Compound & Space group & Case & Functional & Remark & Result \\
\hline
monoclinic ZrO2 & P21/c & C on O's site next to Sc on Zr's site, charge +1, spin 1, on the O site with 3 Zr at a mean 2.09 Å, about C1 symmetry & PBEsol on HSE06 geometries & - & total carbon spin population 1.08 electrons; total oxygen spin population 0.56 electrons; total scandium spin population 0.09 electrons; total zirconium spin population 0.27 electrons \\
near-interface arsenic vacancy at the Al$_{2}$O$_{3}$/In$_{0.5}$Ga$_{0.5}$As(001) interface with cation termination & - & 7.9 Å into the In0.5Ga0.5As from interface 1, the upper cation-terminated (001) face of In0.5Ga0.5As against Al2O3, at a site bonded to 2 Ga + 2 In, Fermi level at the VBM of In0.5Ga0.5As, against grey As & DFT-r2SCAN & one site in one model; the defect moves or rebonds away from this site; not converged with the cell's size; not checked against measurements & defect formation energy in charge state -3 4.98 eV \\
aqueous cleavage of the Hf-O bond of Hf(OH)$_{3}$-OSi(OH)$_{3}$ (a cluster model of a silicate of Hf) by acid hydrolysis with H$_{3}$O⁺ & - & 3 more waters included explicitly, 1 mol dm⁻³ etchant, proceeds by hydrolysis & ωB97M-V/SMD//B3LYP-D4 & this method missed its lab check; includes the metal's uptake of water; the metal may hold too few waters; forms with a further bridge, which can be much lower, were left out & transition-state electronic energy for Hf–O bond cleavage relative to separated reactants -110.2 kJ/mol \\
Ga$_{7}$AlAs$_{8}$ (gallium aluminum arsenide) & F$\bar{4}$3m & Bi-on-Ga substitution, ordered compound, not a random alloy, Wyckoff site 4a, 4 × As at d$_{avg}$ = 2.46 Å & G0W0@r²SCAN + r²SCAN relaxation energies & spin-orbit coupling matters here, and is left out; not converged with the cell's size; not checked against measurements & (0/1+) donor level above the valence band 0.89 eV \\
heavily manganese-doped 3C-SiC (F-43m, doping concentration 1.5×10²¹ cm⁻³, 3.12% C-site substitution) & - & neutral dopants repeated periodically, r2SCAN lattice constants of the undoped host, site symmetry m (Cs), SOC neglected & HSE06 on r²SCAN geometries & not checked against measurements; another form is close in energy, and other methods may prefer it & theoretical mean energy of the second-lowest minority-spin Mn d level in the gap (above the valence band edge) 1.56 eV; theoretical bottom of the second-lowest minority-spin Mn d level in the gap (above the valence band edge) 1.21 eV; theoretical top of the second-lowest minority-spin Mn d level in the gap (above the valence band edge) 1.87 eV; filling of the second-lowest minority-spin Mn d level in the gap 100 %; share on Mn of the second-lowest minority-spin Mn d level in the gap 61 % \\
clean Si$_{0.5}$Ge$_{0.5}$(100) p(2×2) with asymmetric dimers & - & etch step (*Ge)(*GeF)(*Si)SiF → the surface without it + SiF2(g) (SiF2 leaving, with its neighbour's F; once the site has reacted with 1 F2), 1.22 nm² supercell & HSE06-D3(BJ)//r²SCAN+rVV10 & not checked against measurements; for the first to leave a perfect terrace; it's only for a move to another site; one random arrangement of the alloy & reaction energy to the adsorbed products, before desorption 2.69 eV \\
nitrogen substituting for oxygen in amorphous gallium zinc oxide with Ga:Zn = 1:1 & - & at an O site with original bond lengths of 1.86 and 1.87 Å (Ga–O) and 1.93 Å (Zn–O), E$_{F}$ at the CBM, relative to ½N$_{2}$ and ½O$_{2}$ & DFT-r2SCAN & a learned potential made the glass; not checked against measurements, and a related check on crystals missed; one site in one model; the holes would rather be in the valence band & formation energy in charge state +1 6.49 eV \\
cubic aluminum monophosphide & - & interstitial Ag, growth conditions chosen to minimise the dopant's formation energy, Ag chemical potential 0 eV referenced to the element & r²SCAN with HSE06 band edges & a lower state may be missing; not checked against measurements & formation energy (charge +1, Fermi level at VBM) 0.83 eV; formation energy (charge -1, Fermi level at VBM) 6.00 eV; formation energy with the Fermi level at midgap 1.98 eV \\